First-principles data

With optB86b-vdW on r²SCAN geometries, we obtain for vacancy-mediated vanadium diffusion in cubic AlIr (Pm-3m) (substitutional on the Ir site, paired with V_Ir) (remark: the same calculation in r2SCAN missed its lab check; an upper bound) an activation energy of diffusion at a fixed vacancy concentration of 4.59 eV.
With r²SCAN, we obtain for Cd migration by the interstitial mechanism in Nb2N (P-31m) a Bader charge of Cd (in the lowest state) of -0.90 e, a magnetic moment of Cd (in the lowest state) of 0 μB, a relaxation volume (in the lowest state) of 24.0 Å³ and a shortest Cd-Nb distance (in the lowest state) of 2.47 Å.
With PBE0-D3(BJ)//ωB97X-D3(BJ), we obtain for the gas-phase oxidative addition CuCp + HCl → CuHCpCl (remark: the same calculation in ωB97M-V missed its lab check on activation energies) an activation enthalpy at 298 K (from separated reactants, triplet path) of 120.0 kJ/mol.
With HSE06 (relaxed in HSE06), we obtain for interstitial O in amorphous In-Ga-Zn oxide (In:Ga:Zn = 1:2:1) (at a site where it rests at charge 0 as a peroxide ion, with O bonded to In at 2.11 Å, In at 2.21 Å, and O bonded to Zn at 2.03 Å, Zn at 2.21 Å, In at 2.25 Å) (remark: a learned potential made the glass; not checked against measurements, and a related check on crystals missed; one site in one model) a transition level below conduction band (0/-1) of 0.15 eV, a transition level below conduction band (-1/-2) of 1.44 eV, a transition level above valence band (0/-2) of 2.03 eV, a transition level above valence band (0/-1) of 2.67 eV and a transition level above valence band (-1/-2) of 1.38 eV.
Calculations on Co(CH2CHCH2)(CO)3(a) → Co(CH2CHCH)(CO)3(a) + H(a) on the Co(0001) facet with optB88-vdW//rev-vdW-DF2 (remark: the same calculation in rev-vdW-DF2 missed its lab check; it probably has a faster way to split) yield an energy of the transition state relative to the gas-phase reactant of -1.90 eV.
Calculations on an O atom (bonded to 2 Ga and 1 Zn; 3.35 Å from the defect) at an O vacancy (charge +2; the missing O was bonded to 1 Ga and 2 Zn; nearest metals Zn at 2.5 Å, Zn at 2.5 Å, Ga at 2.8 Å, Ga at 3.1 Å and Ga at 3.4 Å) in amorphous ternary oxide containing gallium and zinc in a mole ratio of 1 to 1 with r²SCAN (remark: such values missed their lab check; a learned potential made the glass; includes a lasting rearrangement of the glass) yield a quadrupole coupling C_Q of ¹⁷O of 3.72 MHz and a field-gradient asymmetry η of 0.83.
Calculations on Si-Si bond cleavage by aqueous HF in the SiF3-Si(SiH3)(GeH3)2 cluster model of SiGe (explicit solvation by 3 further H2O, 1 mol dm⁻³ etchant, by an associative mechanism) with ωB97M-V/C-PCM//B3LYP-D4 (remark: this method missed its lab check) yield a Gibbs energy of the reactant complex relative to the separated reactants (25 °C) of 39.9 kJ/mol, a Gibbs energy of the first intermediate relative to the separated reactants (adduct, 25 °C) of 26.3 kJ/mol, a Gibbs energy of the second transition state relative to the separated reactants (Si-Si breaks, 25 °C) of 94.2 kJ/mol, a Gibbs energy of the second intermediate relative to the separated reactants (with the bond broken and a new group on the center, 25 °C) of 77.3 kJ/mol, a Gibbs energy of the third transition state relative to the separated reactants (Si-O forms and H transfer, 25 °C) of 75.8 kJ/mol and a Gibbs energy of the product complex relative to the separated reactants (25 °C) of -63.0 kJ/mol.
With rev-vdW-DF2, we obtain for cyclo[C(CHCH)CHCHCHCH] on NiSi(010) with mixed Ni–Si termination (cell axes ordered b < a < c) a net Bader charge on the adsorbate of -2.47 e, a work function change on adsorption (one adsorbate per 1.16 nm²) of -0.77 eV and a highest harmonic wavenumber of the adsorbate of 3073 cm-1.
Calculations on a Br atom (in Br3Si; bonded to Si, and to Hf of the surface; one of 2 alike) of reacted SiBr4 (split into Br3Si (on Hf and O) and Br (on Hf)) on clean (-111) face of HfO2 in the monoclinic phase (at a coverage of 0.76/nm²) with PBEsol ΔSCF on r²SCAN+rVV10 geometries (remark: its lab check passed, but had no case like this; other products may be lower) yield a core-level Br 3d5/2 binding energy (from the vacuum level of the adsorbate-free surface, calibrated to one measured line) of 75.84 eV.
Calculations on a Co adatom on Rh(110) with transition-state theory on PBEsol (remark: the same calculation in r2SCAN+rVV10 missed its lab check on barriers) yield a rate per path of hopping in the second easiest direction (25 °C) of 5.4e-13 s⁻¹, a rate per path of hopping in the second easiest direction (100 °C) of 4.8e-08 s⁻¹, a rate per path of hopping in the second easiest direction (250 °C) of 0.021 s⁻¹ and a rate per path of hopping in the second easiest direction (400 °C) of 28 s⁻¹.
Calculations on B on C's site next to interstitial H in C (Fd-3m) (net spin 1 μB at charge -1 and 0 μB at charge -2) with HISS (remark: the pair isn't bound at some charges; such values missed their lab check) yield a vertical emission energy if radiative (electron capture at charge -1) of 0.24 eV, a vertical photoionization energy (electron release from charge -2) of 0.62 eV, a vertical emission energy if radiative (hole capture at charge -2) of 5.40 eV and a vertical photoionization energy (hole release from charge -1) of 5.78 eV.
Calculations on the homogeneous gas reaction RuCl2(CO)3 + SiCl2 → Ru(SiCl3)Cl(CO)3 (bond insertion) with CCSD(T)//ωB97X-D3(BJ) (ωB97X-V for some structures) (remark: the same calculation in ωB97M-V missed its lab check on activation energies; its basis overbinds saddles with such heavy atoms, so the barrier is probably too low) yield a transition-state enthalpy at 298 K (relative to the separated reactants, singlet path, step 2 of 2) of -229.0 kJ/mol.